PBE0@PBE run on HfC (space group P63mc) finished: theoretical electronic band gap = 2.15 eV
LDA+U run on Mg2TiSnO6 (space group R3), -1.2% biaxial strain in the (10-10) plane finished: electron effective mass = 0.67 m_0